{"compound": "Si₂CSn", "space_group": "Fmm2", "system": "+3.6% biaxial strain in the (001) plane", "method": "DFT-HSE06", "calculated E_g^dir [eV]": 0.184}